Simulation summary

We ran HSE06 on the beryllium copper arsenide BeCuAs in R-3m, No. 166 and found that its calculated band gap Eg is 1.11 eV.